Simulation summary

Formula, Symmetry, Functional, Energy of formation [eV per atom]
Sr2Au3Pb, R-3m, r2SCAN-L, -0.52